Cu2InGaO4 (P-6m2, #187) was studied in PBEsol, where its incompressibility equals 146 GPa.

AgSn (Amm2, #38) was studied in PBEsol, where its atomic volume equals 22.4 A^3/atom.

Within PBEsol, CsTaOCl4 (C2, #5) is found to have an incompressibility of 11 GPa.

Within PBEsol, Ni2As (Immm) is found to have an incompressibility of 125 GPa.

RbPtO6Br (P312, #149) was studied in CAM-B3LYP, where its theoretical direct gap E_g,dir equals 6.151 eV.

Within PBEsol, Zn3Ge (Pm-3m, #221) is found to have a D(E) averaged from about 0.2 eV below to about 0.2 eV above E_F of 0.357 states/eV per atom, a G_VRH of 6.56 GPa, a Young's modulus (Voigt–Reuss–Hill average) of 19.14 GPa, an elastic constant C11 of 115.3 GPa, an elastic constant C12 of 60.18 GPa and an elastic constant C44 of 0.93 GPa.

ZrTaNb2N4 (P3m1) was studied in rVV10, where its atomic volume equals 11.4 A^3/atom.

V2Al3 (C2/m, #12) was studied in r²SCAN, where its ΔE_f equals -0.28 eV/atom.

Within OFR2, Lu4O4H3F (Pm, #6) (remark: doubtful: it includes the strain energy of another functional's geometry) is found to have an E_mix (ref. LuOH and LuOF, both R-3m) of 8.388 meV per atom.

Mg3Cu3S4Te2 (P3m1, #156) (at a pressure of 2 GPa) was studied in HSE06, where its atomic volume equals 21.9 A^3/atom.

Within GAM, Hf2CN (Pnnm, #58) is found to have a theoretical band gap of 0.00 eV.

Within HSE06, AgNi2AlO4 (I-42m) (+2.4% biaxial strain in the (110) plane) is found to have a max. atomic spin moment m_s of 1.739 Bohr magnetons, an E(ε) − E(0) of -124.7 meV per atom and an average of the two in-plane principal stresses (tension taken as positive) of 0.213 GPa.